Computed values

rVV10 gives Sn2ZrS4Te2 in P3m1 a V/N of 26 Å3/atom.